rev-vdW-DF2 run on NbSSe in P-6m2 (remark: doubtful) finished: D(E) averaged from about 0.4 eV below to about 0.4 eV above EF = 0.698 states/eV per atom
SCAN run on TaWCN in Pmm2 finished: D(E) averaged from about 0.4 eV below to about 0.4 eV above EF = 0.087 states/eV per atom
GGA-PBE run on W2HfTiO8 in Pmmm finished: D(E) averaged from about 0.4 eV below to about 0.4 eV above EF = 0.480 states/eV per atom
DFT-LDA run on ordered Zr0.5Ti0.5Si2 in F222, substitutional As on the Si site (next to 9 Si, 2 Ti and 3 Zr), doped with 25% arsenic finished: D(E) averaged from about 0.4 eV below to about 0.4 eV above EF = 0.334 states/eV per atom
optB88-vdW run on MoGeSi in I4mm, neutral Ge-on-Mo antisite, 27-atom cell finished: D(E) averaged from about 0.4 eV below to about 0.4 eV above EF = 0.278 states/eV per atom
r²SCAN run on YTh3 in Pm-3m finished: D(E) averaged from about 0.4 eV below to about 0.4 eV above EF = 1.447 states/eV per atom, Voigt–Reuss–Hill shear modulus = 34.51 GPa, VRH Young's modulus = 84.50 GPa, polycrystalline longitudinal sound velocity = 3.103 km/s
PW91 run on Si6GeC5 in Pm finished: D(E) averaged from about 0.4 eV below to about 0.4 eV above EF = 0.082 states/eV per atom
GGA-PBE run on Pt2Si in P31m, Sb substituting for Si (9-fold site), 1 in 9 finished: D(E) averaged from about 0.4 eV below to about 0.4 eV above EF = 0.153 states/eV per atom
GGA-PBE run on ZnGeO3 (zinc metagermanate) in Cm (remark: doubtful) finished: D(E) averaged from about 0.4 eV below to about 0.4 eV above EF = 0.034 states/eV per atom
DFT-LDA run on MoGaAs in Fmm2, neutral Mo-site vacancy, 27-atom simulation cell, +0.8% equibiaxial strain parallel to (110) finished: D(E) averaged from about 0.4 eV below to about 0.4 eV above EF = 0.300 states/eV per atom
rVV10 run on WSiC2 in P3m1 finished: D(E) averaged from about 0.4 eV below to about 0.4 eV above EF = 0.394 states/eV per atom
SCAN run on Ti2CN in Imm2, substitutional O on the N site, doped with 25% oxygen finished: D(E) averaged from about 0.4 eV below to about 0.4 eV above EF = 0.577 states/eV per atom
DFT-LDA run on TaTiRu3Co3 in P4mm finished: D(E) averaged from about 0.4 eV below to about 0.4 eV above EF = 1.246 states/eV per atom
GGA-PBEsol run on Hf2Zr2N3 in R3m, substitutional O on the N site (next to 6 Hf), 1-in-12 replacement (remark: doubtful) finished: D(E) averaged from about 0.4 eV below to about 0.4 eV above EF = 0.422 states/eV per atom
GGA-PBE run on LiAg2 in P-3m1, neutral Ag-site vacancy, 27-atom simulation cell (remark: doubtful) finished: D(E) averaged from about 0.4 eV below to about 0.4 eV above EF = 0.300 states/eV per atom
vdW-DF-C09 run on WMo2ReS8 in Pmm2, neutral antisite Re on the Mo sublattice (site 1 of 2), 24-atom simulation cell finished: D(E) averaged from about 0.4 eV below to about 0.4 eV above EF = 0.224 states/eV per atom